1. MgRhPtAl (No. 216): DFT (r2SCAN) electrons per atom (filled shells, Rh 4d) 8.7, band centre from the Fermi level (filled shells, Rh 4d) -3.00 eV, electrons per atom (filled shells, Pt 5d) 9.2, band centre from the Fermi level (filled shells, Pt 5d) -4.40 eV, electrons per atom (filled shells, Al 3p) 2.4, band centre from the Fermi level (filled shells, Al 3p) -4.43 eV
2. KGa (Pnma): DFT (r2SCAN) mean Bader basin volume (K) 27.4 Å³, mean Bader basin volume (Ga) 44.4 Å³
3. Mg$_{5}$RhAu$_{6}$ (No. 71): DFT (r2SCAN) field gradient Vzz (Rh) -1.26 ×10²¹ V/m², field gradient's asymmetry (Rh) 0.66
4. tetragonal GdNbO$_{4}$: DFT (r2SCAN) mean Bader basin volume (Gd) 13.7 Å³, mean Bader basin volume (Nb) 9.9 Å³, mean Bader basin volume (O) 13.3 Å³
5. BaSr$_{2}$MgBr$_{8}$ (No. 10): r2SCAN+SOC valence spin splitting 0.00 meV, valence spin splitting coefficient α 0.00 eV Å, conduction spin splitting 0.00 meV, conduction spin splitting coefficient α 0.00 eV Å
6. YHf (No. 187): DFT (r2SCAN) states at the Fermi level 1.33 per eV per atom
7. AgGaO2 (I-42d): DFT (r2SCAN) elastic constant (C11) 147 GPa, elastic constant (C12) 122 GPa, elastic constant (C13) 103 GPa, elastic constant (C33) 112 GPa, elastic constant (C44) 10.2 GPa, elastic constant (C66) 36.8 GPa
8. YNi$_{3}$B (No. 74): DFT (r2SCAN) mean Bader basin volume (Y) 15.2 Å³, mean Bader basin volume (Ni) 14.5 Å³, mean Bader basin volume (B) 8.6 Å³